Simulation summary

formula; space group; method; result
RbAgNbBr6; P-31c, no. 163; r²SCAN+rVV10; "field gradient Vzz (Rb) 0.134 ×10²¹ V/m²; field gradient's asymmetry (Rb) 0.00; quadrupole coupling size (Rb) 0.432 MHz; highest NQR line (Rb) 0.216 MHz; field gradient Vzz (Ag) 0.42 ×10²¹ V/m²; field gradient's asymmetry (Ag) 0.00"
PbRu(PO4)2; C2/m, no. 12; DFT-r2SCAN; "field gradient Vzz (Pb) -19.4 ×10²¹ V/m²; field gradient's asymmetry (Pb) 0.36; field gradient Vzz (Ru) -19.3 ×10²¹ V/m²; field gradient's asymmetry (Ru) 0.56; quadrupole coupling size (Ru) 214 MHz; highest NQR line (Ru) 60.9 MHz"
cobalt(III) phosphate; Pna21, no. 33; r²SCAN+U; "field gradient Vzz (Co) 16.2 ×10²¹ V/m²; field gradient's asymmetry (Co) 0.90; quadrupole coupling size (Co) 165 MHz; highest NQR line (Co) 32.2 MHz; field gradient Vzz (P) -0.26 ×10²¹ V/m²; field gradient's asymmetry (P) 0.15"
Ba2BiSbTe5; Cmc21, no. 36; r²SCAN+rVV10; "field gradient Vzz (Bi) -13.7 ×10²¹ V/m²; field gradient's asymmetry (Bi) 0.26; quadrupole coupling size (Bi) 140 MHz; highest NQR line (Bi) 23.2 MHz; field gradient Vzz (Sb) -8.16 ×10²¹ V/m²; field gradient's asymmetry (Sb) 0.99"
RhPd8Au2; C2/m, no. 12; DFT-r2SCAN; "field gradient Vzz (Rh) -1.61 ×10²¹ V/m²; field gradient's asymmetry (Rh) 0.93"
Ta2WS6; C2/m, no. 12; r²SCAN+rVV10; "field gradient Vzz (Ta) -13.8 ×10²¹ V/m²; field gradient's asymmetry (Ta) 0.26; quadrupole coupling size (Ta) 1058 MHz; highest NQR line (Ta) 225 MHz; field gradient Vzz (W) -19.7 ×10²¹ V/m²; field gradient's asymmetry (W) 0.39"
Fe2Ni5Pt2; C2/m; DFT-r2SCAN; "field gradient Vzz (Fe) 2.47 ×10²¹ V/m²; field gradient's asymmetry (Fe) 0.54"
C18H10Br2N2O4; P21/c, no. 14; r²SCAN+rVV10; "field gradient Vzz (N) -8.01 ×10²¹ V/m²; field gradient's asymmetry (N) 0.27; quadrupole coupling size (N) 3.96 MHz; highest NQR line (N) 3.24 MHz; field gradient Vzz (Br) 78.0 ×10²¹ V/m²; field gradient's asymmetry (Br) 0.12"
KLi2AsS4; I-42m, no. 121; DFT-r2SCAN; "field gradient Vzz (S) 22.1 ×10²¹ V/m²; field gradient's asymmetry (S) 0.13; quadrupole coupling size (S) 37.1 MHz; highest NQR line (S) 18.6 MHz"
MgNiAs; P4/nmm, no. 129; DFT-r2SCAN; "field gradient Vzz (Mg) -0.95 ×10²¹ V/m²; field gradient's asymmetry (Mg) 0.00; quadrupole coupling size (Mg) 4.57 MHz; highest NQR line (Mg) 1.37 MHz; field gradient Vzz (Ni) 2.01 ×10²¹ V/m²; field gradient's asymmetry (Ni) 0.00"
Gd2SiAt2; P-3m1, no. 164; r²SCAN+rVV10; "field gradient Vzz (At) 10.0 ×10²¹ V/m²; field gradient's asymmetry (At) 0.01"
Sc2Ni4Ga3; Cmce; DFT-r2SCAN; "field gradient Vzz (Sc) 2.54 ×10²¹ V/m²; field gradient's asymmetry (Sc) 0.14; quadrupole coupling size (Sc) 13.5 MHz; highest NQR line (Sc) 2.89 MHz"
LiSrCoF6; P21/c, no. 14; r²SCAN+U; "field gradient Vzz (Li) -0.056 ×10²¹ V/m²; field gradient's asymmetry (Li) 0.28; quadrupole coupling size (Li) 0.055 MHz; highest NQR line (Li) 0.028 MHz; field gradient Vzz (Sr) 2.19 ×10²¹ V/m²; field gradient's asymmetry (Sr) 0.83"
Cr4ZnGeN2; P-6m2; DFT-r2SCAN; "field gradient Vzz (Zn) -7.32 ×10²¹ V/m²; field gradient's asymmetry (Zn) 0.35; quadrupole coupling size (Zn) 21.6 MHz; highest NQR line (Zn) 6.33 MHz; field gradient Vzz (Ge) -16.1 ×10²¹ V/m²; field gradient's asymmetry (Ge) 0.23"
ordered LiTa0.75Nb0.25O3; R3, no. 146; DFT-r2SCAN; "field gradient Vzz (Nb) 1.61 ×10²¹ V/m²; field gradient's asymmetry (Nb) 0.00; quadrupole coupling size (Nb) 12.5 MHz; highest NQR line (Nb) 2.08 MHz"
YMg4Rh2; P42/mnm, no. 136; DFT-r2SCAN; "field gradient Vzz (Rh) -4.48 ×10²¹ V/m²; field gradient's asymmetry (Rh) 0.81"